Computed values

Ni2Si in Pnma, Ir migration by the interstitial mechanism, axes b < a < c
functional: r2SCAN
Q_Bader(Ir), lowest-energy state: -1.54 e
m_Ir, lowest-energy state: 0 μ_B
relaxation volume in the lowest-energy state: 22.4 Å³
minimum Ir-Si distance in the ground state: 2.36 Å
minimum Ir-Ni distance in the ground state: 2.65 Å

Ir interstitial in a-AlN, charge state 0, averaged over cells
functional: r2SCAN
remark: a learned potential made the glass
QTAIM charge of Ir at the transition state of migration: -0.81 e
transition-state total magnetic moment for migration: 1 μ_B
distance from Ir to its nearest atom at the transition state of migration: 2.01 Å
host strain energy at the saddle point of the hop: 3.80 eV